DFT results

We ran r2SCAN on orthorhombic Th₄Pa₃Ru₃ (Cmcm, no. 63) and found that its formation energy from the elements is -0.3 eV atom⁻¹.

When rhombohedral Th₃SbO₆ (R3m, no. 160) is calculated with r²SCAN+rVV10, the formation energy from the elements is -3.7 eV atom⁻¹.

We ran r2SCAN on rhombohedral Ag₃SbS₄ (R3c, no. 161) and found that its formation energy from the elements is -0.2 eV atom⁻¹.

We ran r2SCAN on monoclinic K₂AgF₆ (C2/m, no. 12) and found that its formation energy from the elements is -2.0 eV atom⁻¹.

We ran r²SCAN+rVV10 on orthorhombic HgAu₂S₂ (P2₁2₁2₁, no. 19) and found that its formation energy from the elements is -0.1 eV atom⁻¹.

We ran r2SCAN on K4Sc5S10 (C2/m) and found that its formation energy from the elements is -2.0 eV atom⁻¹.

When rhombohedral CuCrS₂ (R3m, no. 160) is calculated with r2SCAN, the formation energy from the elements is -0.8 eV atom⁻¹.

When triclinic Lu₂NbO₅(OH) (P1, no. 1) (spin polarisation off) is calculated with r2SCAN, the formation energy from the elements is -3.2 eV atom⁻¹.

We ran r2SCAN on monoclinic NaSbS₂ (C2, no. 5) and found that its formation energy from the elements is -0.8 eV atom⁻¹.

We ran PBE on AgVO3 (C2/m) and found that its formation energy from the elements is -1.7 eV atom⁻¹.

When triclinic V₈O₉ (P1̄, no. 2) is calculated with r²SCAN+U, the formation energy from the elements is -2.2 eV atom⁻¹.

When cubic NaIrO₃ (Fd3̄m, no. 227) is calculated with PBE, the formation energy from the elements is -1.0 eV atom⁻¹.

When PaO2F (Pnma) is calculated with r2SCAN, the formation energy from the elements is -3.9 eV atom⁻¹.

We ran r2SCAN on ScNi2Ge (R-3m) and found that its formation energy from the elements is -0.5 eV atom⁻¹.

When La2S3 (Cmcm) is calculated with r²SCAN+rVV10, the formation energy from the elements is -2.5 eV atom⁻¹. In the lab, La2S3 (phase not stated) shows a formation enthalpy of -1205 kJ/mol (298 K).

We ran r²SCAN+rVV10 on rhombohedral NaLaTi₂O₆ (R32, no. 155) and found that its formation energy from the elements is -3.4 eV atom⁻¹.

We ran r2SCAN on VCoP (Pnma) (no spin) and found that its formation energy from the elements is -0.8 eV atom⁻¹.

We ran r²SCAN+rVV10 on tetragonal Mg₂Te (I4̄m2, no. 119) and found that its formation energy from the elements is -0.2 eV atom⁻¹.

When HgSnF7 (P1) is calculated with optB86b-vdW, the formation energy from the elements is -1.8 eV atom⁻¹.

We ran PBEsol on Li2Fe4S7 (P1) and found that its formation energy from the elements is -0.5 eV atom⁻¹.

When rhombohedral In₂AlRhS₆ (R3, no. 146) is calculated with r²SCANh, the formation energy from the elements is -0.9 eV atom⁻¹.

When NaTl2AlF6 (Fm-3m) is calculated with r2SCAN, the formation energy from the elements is -3.0 eV atom⁻¹.

We ran r2SCAN on tetragonal Ba₄CoTi₃O₁₁ (P4/mmm, no. 123) and found that its formation energy from the elements is -3.1 eV atom⁻¹.

We ran r2SCAN on tetragonal NaMo₄O₆ (P4/mbm, no. 127) and found that its formation energy from the elements is -1.9 eV atom⁻¹.

When LaPtGa (P213) is calculated with r2SCAN, the formation energy from the elements is -1.1 eV atom⁻¹.

When monoclinic LiTiVF₆ (C2/c, no. 15) is calculated with r2SCAN, the formation energy from the elements is -3.3 eV atom⁻¹.

When K2O2 (Cmce) is calculated with HSE06, the formation energy from the elements is -1.0 eV atom⁻¹. Measurements on it find a formation enthalpy of -494.1 kJ/mol (298.15 K).

When rhombohedral Na₄BeP₂ (R3̄m, no. 166) is calculated with r2SCAN, the formation energy from the elements is -0.5 eV atom⁻¹.

We ran PBE on cubic Ag₃NbSe₄ (P4̄3m, no. 215) and found that its formation energy from the elements is -0.4 eV atom⁻¹.

When BaTiF6 (R-3m) is calculated with r2SCAN, the formation energy from the elements is -4.0 eV atom⁻¹.

We ran r²SCAN+rVV10 on trigonal Tl₂InBr₃ (P3̄m1, no. 164) and found that its formation energy from the elements is -0.9 eV atom⁻¹.

When hexagonal SrPtAs (P6₃/mmc, no. 194) is calculated with r2SCAN, the formation energy from the elements is -1.1 eV atom⁻¹.